formula & space group & method & energy of mixing from W2IrCu and Mo2IrCu in the I4/mmm structure [meV/atom] \\
\hline
orthorhombic MoWIrCu & F222 & RPA@r2SCAN & -7.146 \\